Task: estimate the r2SCAN result for AsC8Si9 in Cm (middle pair) (remark: doubtful).
Answer: E(pair) − E(isolated defects) -1.125 eV

Task: estimate the LDA result for CN7Si6 in Pm (middle pair) (remark: doubtful: it includes the strain energy of another functional's geometry).
Answer: E(pair) − E(isolated defects) -0.151 eV

Q: What does PET-OMat-S (machine-learned potential) give for Al7Th4Zn in P2/m (far pair)?
A: The E(pair) − E(isolated defects) is 0.007 eV.

Task: estimate the LDA result for Si7Sb in Amm2 (middle pair).
Answer: E(pair) − E(isolated defects) 0.218 eV

Task: estimate the RPBE result for Al6As2GeInP6 in P1 (close pair) (remark: doubtful: it includes the strain energy of another functional's geometry).
Answer: E(pair) − E(isolated defects) -0.049 eV

Q: What does PET-MAD-S 1.6 (machine-learned potential) give for ClCu2Na4S7Ti2 in P3m1 (far pair) (remark: doubtful: the cells may differ in a second way, such as a distortion that only some of them made, so their differences needn't come from the stated change)?
A: The E(pair) − E(isolated defects) is -1.502 eV.

Task: estimate the LDA result for BC7Li8 in P-1 (middle pair) (remark: doubtful: it includes the strain energy of another functional's geometry).
Answer: E(pair) − E(isolated defects) -4.103 eV

Q: What does PET-MAD-S 1.6 (machine-learned potential) give for W9Ge6Si10Sb2 in Cm (middle pair)?
A: The E(pair) − E(isolated defects) is -0.202 eV.

Task: estimate the PBEsol result for Ag16Cd2Na9 in C2/m (middle pair) (remark: doubtful).
Answer: E(pair) − E(isolated defects) -0.016 eV

Q: What does LDA give for B2Si13Sn15 in P1 (middle pair) (remark: doubtful: it includes the strain energy of another functional's geometry)?
A: The E(pair) − E(isolated defects) is 0.051 eV.

Q: What does r2SCAN give for Sb7SeSi4Sr6 in P-1 (middle pair)?
A: The E(pair) − E(isolated defects) is -0.001 eV.

Task: estimate the PET-OMat-S (machine-learned potential) result for Sc6Ga2CN7 in R-3m (middle pair).
Answer: E(pair) − E(isolated defects) 0.246 eV

Task: estimate the CHGNet 0.3.0+D3(BJ) (machine-learned potential) result for Al13As3Ge2P12 in Cm (close pair).
Answer: E(pair) − E(isolated defects) 0.000 eV

Task: estimate the LDA result for Al9Ga3N2O16 in P1 (far pair) (remark: doubtful: it includes the strain energy of another functional's geometry).
Answer: E(pair) − E(isolated defects) 0.033 eV

Task: estimate the LDA result for AsGe11Si4 in Cm (close pair) (remark: doubtful: it includes the strain energy of another functional's geometry).
Answer: E(pair) − E(isolated defects) 0.045 eV

Q: What does PBEsol give for Zr3Ti10Mo2N15 in P1 (close pair) (remark: doubtful: the reference from which the result counts may be unsound)?
A: The E(pair) − E(isolated defects) is 0.095 eV.

Task: estimate the LDA result for Cd4Mg2S9TeZn4 in Cm (close pair) (remark: doubtful: it includes the strain energy of another functional's geometry).
Answer: E(pair) − E(isolated defects) -1.010 eV

Q: What does r2SCAN give for Y4Sc2In2SN7 in Imm2 (far pair) (remark: doubtful)?
A: The E(pair) − E(isolated defects) is 0.094 eV.

Q: What does LDA give for CoRu7Ge4Si4 in P1 (close pair) (remark: doubtful: it includes the strain energy of another functional's geometry)?
A: The E(pair) − E(isolated defects) is -0.128 eV.

Q: What does PBE give for Cd9TeSe8 in Cm (middle pair)?
A: The E(pair) − E(isolated defects) is -0.032 eV.

Task: estimate the optB88-vdW result for ClO8Y6 in P1 (close pair) (remark: doubtful: it includes the strain energy of another functional's geometry).
Answer: E(pair) − E(isolated defects) 0.218 eV